First-principles data

HSE06 ΔSCF on r2SCAN+rVV10 geometries gives a surface O atom (bonded to Si, and to Zr of the adsorbate; 0.8 Å below the adsorbate-free surface's top heavy atom) beside reacted ZrCl4 (split into Cl3Zr (on O) and Cl (on Si)) on surface of dried amorphous SiO₂, with exposed Si atoms under strain and 1.4 free OH per square nanometre (adsorbed at a surface density of 0.69 × 10¹⁴ per cm²) (remark: its lab check passed, but had no case like this; one small patch, and a learned potential made the glass; the surface is metastable, as it has a lower form; other products may be lower) an O 1s core-level binding energy (CLBE, from the surface's pre-adsorption vacuum level, aligned to one measured peak) of 537.43 eV and a XPS chemical shift of O 1s from the substrate component of -0.73 eV.
HSE06 ΔSCF on r2SCAN+rVV10 geometries predicts that a surface O atom (bonded to H, Zn and Ga; donating an H bond to F; 0.5 Å below the adsorbate-free surface's top heavy atom) beside reacted HF (split into F (on Ga) and H (on O)) on OH-terminated amorphous InGaZnO₄ (6.9 OH nm⁻²) (adsorbed at a surface density of 0.86 × 10¹⁴ per cm²) (remark: its lab check passed, but had no case like this; one small patch, and a learned potential made the glass; the surface is metastable, as it has a lower form; other products may be lower) has an O 1s core-level binding energy (CLBE, from the surface's pre-adsorption vacuum level, aligned to one measured peak) of 536.49 eV and a XPS chemical shift of O 1s from the substrate component of 1.95 eV.
RPBE ΔSCF on r2SCAN+rVV10 geometries gives an O atom (bonded to 3 Ru of the surface; one of 3 alike) of reacted O3 (split into 3 × O (on Ru)) on bare Ru(0001) slab (adsorbed at a surface density of 0.99 × 10¹⁴ per cm²) (remark: other products may be lower) a binding energy of the O 1s photoemission line (zero at the Fermi level, calibrated using one measured line) of 530.27 eV.
PBEsol ΔSCF on r2SCAN+rVV10 geometries gives an O atom (in HO2; bonded to H and O, and to Hf of the surface) of reacted H2O2 (split into HO2 (on Hf) and H (on O)) on bare monoclinic HfO2(-111) (coverage 0.76 per nm²) (remark: its lab check passed, but had no case like this; other products may be lower; less sure, as electrons probably drifted into a level that the hole pulls down) an O 1s core-level binding energy (CLBE, from the surface's pre-adsorption vacuum level, aligned to one measured peak) of 538.80 eV and a XPS chemical shift of O 1s from the substrate component of 3.15 eV.